tetragonal copper(I) sulfide (P4212, #90) was studied in r2SCAN meta-GGA, where its net spin moment equals 0.0 μ_B/atom.

orthorhombic gold(III) oxide (Fdd2, #43) was studied in HSE06 hybrid DFT, where its calculated band gap equals 2.5 eV.

Within DD-RSH-CAM, monoclinic B1 Na3 P2 (C2/c, #15) is found to have a calculated band gap of 2.7 eV.

Within PET-MAD, ScAl(BO3)2 (R-3) is found to have a (∂P/∂T)_V at 300 K (MLIP) of 2.48 MPa/K.